Calculated properties

Crystal, Space group, Functional, Result
LaPtBN, P4/nmm, r2SCAN, B 2p electron count per atom (filled states) 2.1; centroid of the occupied B 2p PDOS (EF = 0) -5.32 eV; N 2p electron count per atom (filled states) 3.9; centroid of the occupied N 2p PDOS (EF = 0) -4.34 eV
RbAgCoBr4, "P2_1/m, no. 11", r2SCAN+U+rVV10, Br 4p electron count per atom (filled states) 5.6; DOS-weighted average of E − E_VBM over occupied Br 4p states -2.04 eV
Na2H4TeO6, "C2/c, no. 15", r2SCAN+rVV10, O 2p electron count per atom (filled states) 5.1; DOS-weighted average of E − E_VBM over occupied O 2p states -2.33 eV
VFePdPt, "I-4m2, no. 119", r2SCAN, Pt 5d electron count per atom (filled states) 9.0; centroid of the occupied Pt 5d PDOS (EF = 0) -3.99 eV
Na2CN2, "C2/m, no. 12", r2SCAN, C 2p electron count per atom (filled states) 2.0; DOS-weighted average of E − E_VBM over occupied C 2p states -4.66 eV; N 2p electron count per atom (filled states) 4.1; DOS-weighted average of E − E_VBM over occupied N 2p states -2.78 eV
Rb3CuPd2F9, "C2/m, no. 12", r2SCAN+U, F 2p electron count per atom (filled states) 5.7; DOS-weighted average of E − E_VBM over occupied F 2p states -3.85 eV
Ba2Ca2Bi2S, I4/mmm, r2SCAN+rVV10, S 3p electron count per atom (filled states) 5.4; DOS-weighted average of E − E_VBM over occupied S 3p states -3.74 eV
Fe3Pt, "Fm-3m, no. 225", r2SCAN, Fe 3d electron count per atom (filled states) 6.7; centroid of the occupied Fe 3d PDOS (EF = 0) -3.03 eV; Pt 5d electron count per atom (filled states) 9.0; centroid of the occupied Pt 5d PDOS (EF = 0) -4.54 eV